Formula	Symmetry	System	measured	Method	Remark	Result
Au2Cu	P-3m1	Ni-for-Cu substitution (NiCu), on 1 of 9 sublattice sites	-	SevenNet-l3i5 (machine-learned potential)	-	ΔE_sub 0.38 eV
RhPd	-	(110) surface slab, t_film ≈ 8 Å, surface ∥ parent {100}_cubic, outermost Pd → Ag	-	WC	-	E_vac − E_F 4.86 eV
wolframite-type ScTaO4	P2/c	neutral Sc vacancy, 24-atom cell, from the pure elements	-	MACE-MPA-0 (machine-learned potential)	-	defect formation enthalpy ΔH_f 13.92 eV
Y2Sc3AlN6	Cm	-	-	TPSS	doubtful: it includes the strain energy of another functional's geometry	formation energy from the elements -1.71 eV atom⁻¹
Ni2GaSb(100) surface	Pmn2_1	film 7.3 angstroms in thickness	-	GGA-PBEsol	-	mean nearest-neighbor separation 2.401 Å; geometric slab thickness excluding atomic radii 6.516 Å; separation of the closest pair of atoms 2.357 Å
GeSi2N4(010) surface	P2_1/m	film 7.4 angstroms in thickness	-	GGA-PBEsol	-	calculated E_gap 1.00 eV
MgZn4S4Se	Cm	neutral S vacancy (VS) (site 4 of 4), 30-atom supercell, elemental reference states	-	MACE-MPA-0 (machine-learned potential)	-	defect formation enthalpy ΔH_f 3.82 eV
B1 InSe	-	-	-	PW91	-	electronic DOS in a window of about ±0.2 eV centered on the Fermi energy 0.513 states/eV per atom; average v_F 8.190 10⁵ m/s
Ru2RhNiAl4	R-3m	neutral Ru antisite on the Rh site (RuRh), 32-atom supercell, elemental reference states	-	revPBE	doubtful: it includes the strain energy of another functional's geometry	defect formation enthalpy ΔH_f 0.77 eV
PtAuSn8	C2	-	-	vdW-DF	-	electronic DOS in a window of about ±0.4 eV centered on the Fermi energy 0.408 states/eV per atom
cubic Ag2O(111) surface	Pn-3m	film 5.4 angstroms in thickness	-	HSE	-	VBM depth below vacuum 5.95 eV
TaNbP2	Cm	(010) surface, 8.3 Å film	-	GGA-PBEsol	-	surface energy γ 3.04 J/m2
wurtzite AlN	P63mc	(10-10) surface, 8.1 Å film	bulk AlN (adamantine, P63mc): band gap = 6.2 eV (300 K)	HSEsol	-	calculated E_gap 3.68 eV
Sb2Te3	Pnma	-	-	PBE+D3	doubtful	conduction-band effective mass 0.10 m_0
NbSi2	P3_112	Ta-for-Nb substitution (TaNb), on 1 of 9 sublattice sites	-	LDA	-	electronic DOS in a window of about ±0.4 eV centered on the Fermi energy 0.318 states/eV per atom
Y2ScAl3N6	C2/m	-	-	LDA	-	conduction-band effective mass 0.32 m_0
Cu3Ni	-	(111) film, about 8 Å thick, with Co for the outermost Cu	-	GGA-PBEsol	-	E_vac − E_F 5.18 eV
In2PSb(11-20) surface	P3m1	film 8.9 angstroms in thickness	-	GGA-PBE	-	surface energy γ 0.29 J/m2
ZrTa2C3	Immm	(010) surface, 4.6 Å film	-	GGA-PBE	-	mean nearest-neighbor separation 2.176 Å; geometric slab thickness excluding atomic radii 2.419 Å; separation of the closest pair of atoms 2.129 Å
Y2BiO2	I4/mmm	(101) surface, 3.7 Å film	-	LDA	doubtful: it includes the strain energy of another functional's geometry	surface energy γ 1.06 J/m2
Ta3Nb3AsP5	Cm	-	-	GGA-PBE	doubtful: it includes the strain energy of another functional's geometry	formation energy from the elements -0.92 eV atom⁻¹
GePtS2Se2	-	Sb-for-Se substitution (SbSe) in a sheet, on 1 of 12 sublattice sites	-	r²SCAN	-	max. atomic spin moment m_s 0.126 μB
B1 CaSe	-	As-for-Se substitution (AsSe), on 1 of 16 sublattice sites	-	GGA-PBEsol	-	ΔE_sub 3.04 eV
SnO2(0001) surface	P3_121	film 8.3 angstroms in thickness	SnO2 (P42/mnm): ionisation energy = 8.6 eV	r²SCAN	-	VBM depth below vacuum 7.73 eV
monoclinic CoGe	C2/m	(100) surface, 17.4 Å film	-	PET-OMat-S (machine-learned potential)	-	surface energy γ 1.65 J/m2
Al3InGaP3As2	Pm	-	-	GGA-PBEsol	-	formation energy from the elements -0.40 eV atom⁻¹
h-MgO(10-10) surface	-	film 15.2 angstroms in thickness	MgO (Fm-3m): ionisation energy = 6.7 eV (MIES)	rSCAN	-	VBM depth below vacuum 5.58 eV
FeB-type TiSi	Pnma	(100) surface, 9.8 Å film	-	LDA (VWN)	doubtful: it includes the strain energy of another functional's geometry	surface energy γ 2.63 J/m2
GaAlP2	P3m1	(11-20) surface, 7.8 Å film	-	MACE-MPA-0 (machine-learned potential)	-	surface energy γ 0.72 J/m2
alpha-Ga2O3(0001) surface	R-3c	film 11.2 angstroms in thickness	Ga2O3 (C2/m): electron affinity = 4 eV (approximate)	PBE+D4	-	E_vac − E_CBM 4.02 eV
Al2SeS	-	ultrathin sheet	-	r2SCAN+D3(BJ)	-	E_vac − E_CBM 3.92 eV
Ga5AlPAs5	P3m1	Te-for-As substitution (TeAs) (site 4 of 5), dopant: Te, 20%	-	HSE	-	calculated max. energy gap near E_F 0.569 eV; calculated energy separation between the highest filled and lowest empty states 0.000 eV